Simulation summary

DFT-PBEsol run on Sc2InAlN4 in R3m finished: CBM effective mass = 0.43 m_0
DFT-r2SCAN run on Y3BiO4Se2 in Amm2 finished: CBM effective mass = 0.93 m_0
HSE06+D3(BJ) run on PN2F5 in P1 (remark: doubtful) finished: CBM effective mass = 2.85 m_0
DFT (LDA) run on In2Al3P5 in I-4m2 (remark: doubtful) finished: CBM effective mass = 0.33 m_0
DFT-PBEsol run on BeZn3SeTe3 in R3m finished: CBM effective mass = 0.16 m_0
rVV10 run on MgBi2F12 in P-1 finished: CBM effective mass = 0.86 m_0
DFT (LDA) run on CsKMg2Sb2 in P4mm finished: CBM effective mass = 0.28 m_0
HSE06+D3(BJ) run on AlGa3TeSe2S in Pm finished: CBM effective mass = 0.29 m_0
DFT (LDA) run on MgHgZnTe3 in Pmm2 finished: CBM effective mass = 0.06 m_0
DFT-r2SCAN run on Ca3SSe2 in Immm (remark: doubtful) finished: CBM effective mass = 0.41 m_0
DFT (LDA) run on CsKScBiSe4 in P2/m (remark: doubtful) finished: CBM effective mass = 0.69 m_0
mBEEF run on InBN2 in P-4m2 finished: CBM effective mass = 0.18 m_0
DFT (LDA) run on Ga6AlSb7 in R3m (remark: doubtful: the gap is so narrow that the bands may be inverted) finished: CBM effective mass = 0.02 m_0
mBJ run on ZnTeO4 in P2/c finished: CBM effective mass = 0.39 m_0
r2SCAN+D4 run on CdPO2Cl in P21/m finished: CBM effective mass = 1.11 m_0
SOGGA11 run on Cs2CaCd2Te4 in C2/m finished: CBM effective mass = 0.54 m_0
DFT-PBEsol run on Lu2TeSeH2 in P-6m2, 1 + 1 superlattice finished: CBM effective mass = 0.22 m_0
AM05 run on BaMgAg2V2O8 in P-3 finished: CBM effective mass = 0.77 m_0
DFT-r2SCAN run on Cu2InBSe4 in I-4 finished: CBM effective mass = 0.11 m_0
DFT (LDA) run on Rb2CdSnCl6 in R-3 finished: CBM effective mass = 0.39 m_0
WC run on Mg2TeSe in P4/mmm, 1/1 SL finished: CBM effective mass = 0.23 m_0
DFT-r2SCAN run on BeMgZn2Te4 in P-42m finished: CBM effective mass = 0.18 m_0
r2SCAN+rVV10 run on In4AlPAs4 in R3m finished: CBM effective mass = 0.05 m_0
DFT-PBEsol run on CdAc2O4 in I4/mmm finished: CBM effective mass = 0.52 m_0